* tetragonal HfOSe in P4/nmm, #129, (110) plane strained biaxially by -0.75%: r²SCAN volume 14.5 Å³ per atom